DFT results

PtMg2 (P-62m) / r2SCAN / net magnetization: 0.00 μB per atom
RuPaAs2 (P4/nmm) / r2SCAN / net magnetization: 0.00 μB per atom
Pb2TlRbS3 (P-1) / r²SCAN+rVV10 / net magnetization: 0.00 μB per atom
LuNi5 (P6/mmm) / r2SCAN / net magnetization: 0.33 μB per atom
InBiPo3 (R3m) / r²SCAN+rVV10 / net magnetization: 0.00 μB per atom
RbK3Cl4 (Pm-3m) / r²SCAN+rVV10 / net magnetization: 0.00 μB per atom
PdSr2O3 (Immm) / r²SCAN+rVV10 / net magnetization: 0.00 μB per atom
cobalt(II) orthovanadate (R-3m) / PBE+U / net magnetization: 0.69 μB per atom
BaPtF6 (R-3) / r²SCAN+rVV10 / net magnetization: 0.00 μB per atom
SnMgLiK (F-43m) / r2SCAN / net magnetization: 0.00 μB per atom
WSrBaO5 (P21/m) / r2SCAN / net magnetization: 0.00 μB per atom
SiH2Br2 (P21/m) / r²SCAN+D4 / net magnetization: 0.00 μB per atom
Pd5Gd2Se2S6 (C222) / r2SCAN / net magnetization: 0.00 μB per atom
ScPtGe (P63/mmc) / r2SCAN / net magnetization: 0.00 μB per atom
VMnN2 (P4/mmm) / r2SCAN / net magnetization: 0.00 μB per atom
SrCu2O2 (I-42d) / r2SCAN / net magnetization: 0.00 μB per atom